When TaZrK₂O₆ (space group Fm3̄m, no. 225) is calculated with DFT (LDA), the softest optical mode frequency at q = 0 (negative if unstable) is 127.7 cm-1.
We ran PET-OMat-S+D3(BJ) (machine-learned potential) on Mn₂Cu₂NiO₆ (space group R3, no. 146) (remark: without LO-TO splitting) and found that its ω_max(Γ) is 496 cm-1.
When Mo₂NbTa₃ (space group I4/mmm, no. 139) (I4/mmm-ordered, unlike-pair fraction 67%) is calculated with DFT-r2SCAN, the calculated VBM–CBM gap is 0.0 eV.
We ran WC on Sn₃Pd₂RhY₂La (space group Amm2, no. 38) and found that its reflectivity R(λ = 589 nm) is 48.05 %, its index of refraction n for 589 nm light is 3.670, its extinction coefficient k at 589 nm is 2.539, its index of refraction n for 193 nm light is 1.206 and its extinction coefficient k at 193 nm is 1.958.
When Ge2SnSSe2 (space group C2) (C2 order with 56% unlike pairs) is calculated with DFT-PBEsol (remark: doubtful: it relaxed to a cell whose proportions differ from the given one's by over 8%), the highest zone-center phonon frequency of the computed cell is 213.0 cm-1 and the total-energy difference E − E(ordered Imm2) is -4.132 meV/atom.
We ran PBEsol+DMFT on Mo₅Ti (space group Cmmm, no. 65) and found that its long-time d-shell moment in the paramagnet (maximum over sites) is 0.037 μB, its maximum instantaneous local moment of a d shell is 1.752 μB and its m*/m_band is 1.100.
We ran SCAN+rVV10 on Mg₄SrGe₃ (space group P4/mmm, no. 123) (remark: doubtful: it includes the strain energy of another functional's geometry) and found that its formation energy from the elements is -0.4 eV/atom.
We ran SevenNet-l3i5 (machine-learned potential) on Cd4ZnSe3STe (space group C2) (Imm2 order with 20% unlike pairs) and found that its total energy with respect to the Imm2 configuration with 40% unlike-atom pairs is 0.233 meV/atom.
We ran DFT-HSE06 on MgLi₂Br₄ (space group Cmmm, no. 65) ([010] axis strained uniaxially by -0.8%) and found that its longest Br bond length in the first coordination shell is 2.755 Å and its mean transverse normal strain is 0.223 %.
We ran DFT-HSE06 on Mg₃S₂Te (space group P3̄m1, no. 164) (uniaxial ε_[112̄0] = -3%, ε⊥ = 0) and found that its calculated minimum direct band gap is 1.621 eV, its strain energy Es is 7.881 meV/atom and its stress along the uniaxial loading direction (positive for tension) is -4.306 GPa.
We ran DFT-PBEsol on VFeCoAu (space group Pmmm) (remark: doubtful) and found that its formation energy from the elements is 0.0 eV/atom.
When SC16 GaAs ([110] axis strained uniaxially by -1%) is calculated with HISS, the calculated VBM–CBM gap is 0.3 eV. In experiments on unstrained GaAs (cubic, F-43m), the band gap is 1.4 eV (298 K).
We ran DFT-r2SCAN on GaNi₄Zr₂Sb (space group P3̄m1, no. 164) ([11̄00] axis strained uniaxially by +2%) and found that its mean transverse normal strain is -0.624 %.
When orthorhombic SnTi₃ (shear strain of +1.12% between the [100] and [010] directions) is calculated with DFT-PBEsol, the density of states N(E) averaged over approximately EF ± 0.2 eV is 0.963 states/eV per atom, the strain energy Es is 0.261 meV/atom and the shearing stress is 0.423 GPa.
When FeCuBa₂O₃S (space group P4/nmm, no. 129) (-3.6% (100) biaxial strain, out-of-plane dimension fixed) is calculated with DFT (LDA), the magnetic moment is 0.5 μ_B/atom.
We ran PET-OMat-S (machine-learned potential) on Zr₃CN₂ (space group P6₃/mmc, no. 194) and found that its K0 is 225 GPa.